DFT results

Crystal	System	Theory	ZPVE [eV]
gaseous Ru(dmpd)⁻	triplet, anion of: (2,4-dimethylpentadienyl)ruthenium	ωB97X-D3(BJ)	4.292
gaseous CuHF⁺	singlet, rearranged, cation of: fluorohydridocopper	ωB97X-D3(BJ)	0.287